DFT results

| compound | symmetry | method | result |
|---|---|---|---|
| Ti2MnNiN4 | Pmm2 | r²SCAN | ΔH_f -1.03 eV per atom |
| Y2FeS4 | Cmc21 | r2SCAN+rVV10 | maximum on-site magnetic moment 3.44 Bohr magnetons; J_s 0.00 T; E(lowest non-FM order) − E(FM) -10 meV per magnetic atom |